Calculated properties

compound	system	method	remark	result
CH₃OH* on CO-precovered Ru(0001), 9.8 CO nm⁻²	periodic surface cell of 1.02 square nanometres	rev-vdW-DF2	-	net QTAIM charge on the adsorbate 0.11 e; change in work function due to adsorption -0.58 eV; maximum harmonic vibrational wavenumber of the adsorbate 3437 1/cm
RuH2(PF3)4 adsorbed on Al-terminated RuAl(100) precovered with 4.3 C2H5 per nm²	1.61 nm² cell	rev-vdW-DF2	an adsorbed state may be short-lived; only a state on top of the layer, and a chemisorbed one may have been missed	net QTAIM charge on the adsorbate -0.04 e; change in work function due to adsorption 0.04 eV; maximum harmonic vibrational wavenumber of the adsorbate 1924 1/cm
SiHCl₃ adsorbed on silicon-terminated RhSi(011) with the MnP structure (lattice axes b < a < c) and a precoverage of 7.6 Cl per nm²	periodic surface cell of 1.58 square nanometres	rev-vdW-DF2	-	net QTAIM charge on the adsorbate 0.01 e; change in work function due to adsorption -0.17 eV; maximum harmonic vibrational wavenumber of the adsorbate 2234 1/cm
COOH adsorbed on Rh(111) precovered with 1.9 (EtCp) per nm²	1.57 nm² cell	rev-vdW-DF2	-	net QTAIM charge on the adsorbate -0.38 e; change in work function due to adsorption 0.17 eV; maximum harmonic vibrational wavenumber of the adsorbate 3495 1/cm
COOH/Ir(211) precovered with hfac at a density of 1.6 nm⁻²	1.82 nm² cell, hfac: hexafluoroacetylacetonate	rev-vdW-DF2	-	net QTAIM charge on the adsorbate -0.22 e; change in work function due to adsorption -0.01 eV; maximum harmonic vibrational wavenumber of the adsorbate 3547 1/cm
HCl on PtSi(011) (axes b < a < c), Si termination, precovered with 10.1 Si per nm²	periodic surface cell of 1.58 square nanometres	rev-vdW-DF2	-	net QTAIM charge on the adsorbate -0.12 e; change in work function due to adsorption 0.20 eV; maximum harmonic vibrational wavenumber of the adsorbate 2023 1/cm
H2O adsorbed on Mo(321) precovered with 7.2 Cl per nm²	1.11 nm² cell	rev-vdW-DF2	-	net QTAIM charge on the adsorbate 0.00 e; change in work function due to adsorption -0.37 eV; maximum harmonic vibrational wavenumber of the adsorbate 3534 1/cm
CCCHCC on Al/Cu-terminated θ-CuAl₂(101)	-	rev-vdW-DF2	-	net QTAIM charge on the adsorbate -3.50 e; adsorbate-induced work function change, one adsorbate per 1.41 nm² -0.12 eV; maximum harmonic vibrational wavenumber of the adsorbate 3092 1/cm
BCl₃ on NH₂/H-terminated GaN(101̄0), one NH₂ per top Ga and one H per top N	non-dissociative adsorption, θ = 1.01 nm⁻²	r²SCAN+rVV10	-	net atoms-in-molecules (Bader) charge on the adsorbate -0.06 e; adsorption-induced vacuum level shift 1.34 eV